Calculated properties

Crystal & Symmetry & System & Theory & Remark & Result \\
\hline
a 4-layer stack of MoSi2N4 in AbBcBbA BcCaCcB CaAbAaC AbBcBbA stacking & - & sites lettered from the bottom, anions in capitals & optB86b-vdW & not checked against measurements; this method probably binds layers somewhat too strongly & E_b per interface 26.88 meV/Å² \\
Cu & Fm-3m, No. 225 & ordered alloy with Pt substituting for 1 of 16 Cu atoms, neutral Cu15Pt cell of symmetry Im-3m, in tension along [110], other stresses relaxed & r2SCAN meta-GGA & - & volume strain ε_V in tension at ε = 1% 0.3 %; volume strain ε_V in tension at ε = 2.5% 0.7 %; volume strain ε_V in tension at ε = 5% 1.2 %; volume strain ε_V in tension at ε = 6.2% 1.4 %; volume strain ε_V in tension at ε = 7.5% 1.5 %; volume strain ε_V in tension at ε = 8.8% 1.6 % \\
outward transport of silicon atoms at the Al3Ti (110) facet terminated by aluminum & - & 1.4 Si atoms/nm², from its most stable site 2.15 to 5 Å deep to that up to 2.15 Å deep & rev-vdW-DF2 & not checked against measurements; metastable, as a structure with a displaced host atom lies over 1 eV lower; the saddle leads to a state with a displaced host atom; not the effective barrier, as the route passes a lower minimum that would trap the atom & energy of the saddle point relative to the starting site, without zero-point energy 0.75 eV \\
CH3CCH3(ads) → CH3CCH2(ads) + H(ads) on Al-terminated Ni2Al3(10-11) & - & - & harmonic transition-state theory on rev-vdW-DF2 & this method missed its lab check on barriers & base-10 logarithm of the forward reaction rate constant in s⁻¹ at 200 °C 3.1; base-10 logarithm of the forward reaction rate constant in s⁻¹ at 300 °C 4.9; base-10 logarithm of the forward reaction rate constant in s⁻¹ at 400 °C 6.1; log10 of the reverse reaction rate per site in s⁻¹ at unit coverages and 300 °C 4.3 \\
amorphous oxide with a metal composition of In:Ga:Zn = 1:4:1 & - & O atom (bonded to 2 Ga and 1 Zn; 3.89 Å from the defect) at an O vacancy (charge +2; the missing O was bonded to 2 Ga and 1 Zn; nearest metals Zn at 2.0 Å, Ga at 2.4 Å, Ga at 3.0 Å, Zn at 3.5 Å and In at 3.6 Å) & HSE06 on r2SCAN geometries & such values missed their lab check; a learned potential made the glass & nuclear quadrupole coupling constant C_Q of ¹⁷O 5.95 MHz \\
diffusion of the interstitial O along the Σ3 (111)[1-10] symmetric tilt grain boundary in fluorite NiSi2 & - & - & r2SCAN meta-GGA & not checked against measurements & ΔE_seg (reference: same defect in bulk NiSi2, negative = segregation favored) -1.71 eV \\
Hf1 O4 Zr1 & Pc, No. 7 & Ta_Hf-V_Zr complex, polar orthorhombic phase, Hf and Zr in alternate (001) planes, charge -3, atom: O with 1 Ta at 1.83 Å and 1 Hf at 2.09 Å, 1.8 Å from the defect & PBEsol ΔSCF on r2SCAN geometries & such values missed their lab check & O 1s binding energy shift with respect to the corresponding site in the pristine bulk -0.38 eV; ΔE_B(O 1s) relative to the perfect-crystal O site average -0.61 eV \\
clean (10-10) surface of AlN & - & Sn atom (in C4H12N2Sn; bonded to 2 N, and to N of the surface) of reacted Sn(NMe2)4 (split into C4H12N2Sn (on Al and N), C2H6N (on Al and N) and C2H6N (on Al)), coverage 0.59 per nm² & PBEsol ΔSCF on r2SCAN+rVV10 geometries & its lab check passed, but had no case like this; its calibration, in a metal, may not carry over; other products may be lower & Sn 3d5/2 BE (vs. E_vac of the adsorbate-free surface, one-point calibration to experiment) 490.07 eV \\
HfO2 & Pca21 & Mg on Hf's site next to N on O's site, charge +2, spin 1/2, on the O site with 3 Hf at a mean 2.10 Å, about C1 symmetry & r2SCAN on HSE06 geometries & the electron may be partly the host's own & spin population summed over all Hf atoms 0.03 electrons; spin population summed over all Mg atoms 0.00 electrons; spin population summed over all N atoms 0.58 electrons; spin population summed over all O atoms 0.39 electrons \\
amorphous oxide with a metal composition of In:Ga:Zn = 5:1:6 & - & O atom (bonded to 4 Zn; 3.17 Å from the defect) at an O vacancy holding one H (charge -1; as H on metal; the missing O was bonded to 2 In and 2 Zn; nearest metals Zn at 1.8 Å, In at 1.9 Å, In at 1.9 Å, Zn at 2.5 Å and Zn at 3.1 Å) & r2SCAN meta-GGA & not checked against measurements; a learned potential made the glass; the structure isn't a minimum in HSE06; metals trap two of the electrons, and in HSE06 such forms are almost never as stable as charge +1; without the cell's charged background, about 0.2 eV higher per unit of positive charge; with the core hole its sign may differ & initial-state ΔBE(O 1s) vs. the O mean in the defect-free film 0.09 eV; ΔE_B(O 1s, initial state) with respect to the same site in the defect-free cell 0.10 eV \\
the aqueous oxidation of the Ge-Ge bond of GeH2(GeH3)-GeH3 (a cluster model of germanium) by HO2⁻ & - & no further explicit waters, etchant at 1 mol/L, one-step oxidation & LC-ωPBE-D3(BJ)/SMD//B3LYP-D4 & this method missed its lab check; the change with temperature is unreliable; with so few waters the barrier may be far off; ωB97M-V's barriers for Ge and SiGe are far above those from measured etch rates & log10 k (Eyring, per bond, k in s⁻¹, 80 °C, 1 M etchant) -5.1 \\
amorphous oxide of Ga and Zn in the atomic ratio 1:5 & - & O atom (bonded to 1 Ga and 2 Zn; 2.87 Å from the defect) at an O vacancy (charge +2; the missing O was bonded to 2 Ga and 1 Zn; nearest metals Ga at 2.1 Å, Zn at 2.6 Å, Zn at 3.0 Å, Ga at 3.3 Å and Zn at 3.4 Å) & HSE06 on r2SCAN geometries & such values missed their lab check; a learned potential made the glass & nuclear quadrupole coupling constant C_Q of ¹⁷O 5.84 MHz \\
amorphous Al2O3 film on amorphous InGaZn4O7 & - & Al atom (bonded to 4 O at 1.70 to 1.94 Å; 3.1 Å from the defect's centre; 0.3 Å into the amorphous InGaZn4O7 from the interface) at an O vacancy (charge +2; 1.0 Å into the amorphous InGaZn4O7 from the interface) in a stack & r2SCAN ΔSCF on HSE06 geometries & atoms' shifts narrowly missed their lab check; one small model of the interface; includes a wider rearrangement of the stack; the frozen core made Al's shifts 12% off in test molecules & defect-induced shift in the Al 2p binding energy of the same atom 0.42 eV \\
amorphous oxide of Ga and Zn in the atomic ratio 1:1 & - & O atom (bonded to 2 Ga and 1 Zn at 1.88 to 2.03 Å), defect-free, quenched sample 7 & LAK on r2SCAN geometries & such values missed their lab check; a learned potential made the glass & nuclear quadrupole coupling constant C_Q of ¹⁷O 5.86 MHz \\
aqueous conversion of [Cr(C3H3O4)(H2O)4]²⁺ (octahedral, quartet, ligand bound by 2 carboxyl O, protonated at carboxyl O) to [Cr(C3H3O4)(H2O)5]²⁺ (octahedral, quartet, ligand bound by 1 carboxyl O, protonated at carboxyl O) & - & balanced by liquid water; ligand, in any protonation state: malonate & ωB97M-V/SMD//B3LYP-D4 with 12 explicit outer waters and a learned potential's vibrations & not checked against measurements; unsure by about 10 kJ/mol & standard Gibbs free energy change at 25 °C 9.0 kJ/mol \\
the aqueous oxidation of the Ge-Ge bond of Ge(GeH3)3-GeH3 (a cluster model of germanium) by H2SO5 & - & 3 further explicit waters, etchant at 1 mol/L, its parts already together, one-step oxidation & ωB97M-V/C-PCM//B3LYP-D4 & this method missed its lab check; the change with temperature is unreliable; probably too high, as this functional overestimates saddles with a long O-O bond; ωB97M-V's barriers for Ge and SiGe are far above those from measured etch rates & common logarithm of the transition-state theory (TST) rate per bond per second with 1 molar pre-associated etchant at 80 °C -11.9; common logarithm of the transition-state theory (TST) rate per bond per second with 1 molar pre-associated etchant at 130 °C -9.9 \\